First-principles data

Q: What does DFT-PBEsol give for tetragonal Cu8Si (1 0 0) (space group I4/mmm) (d_slab = 7.5 Å)?
A: The surface energy γ is 1.80 J m⁻².